Computed values

r2SCAN+U gives Pr$_4$CoIr$_3$O$_{14}$ (space group R$\bar{3}$m, rhombohedral) (remark: 4f moments left out) a largest atomic moment of 2.48 μB, a magnetisation of 0.08 T and a size of the spin polarisation at Fermi level of 100 %.

r2SCAN+rVV10 gives Mn$_3$V$_7$O$_{10}$ (space group P2/m, monoclinic) a largest atomic moment of 4.11 μB, a magnetisation of 0.00 T and a lead of parallel spins over the best other order of -326 meV per magnetic atom.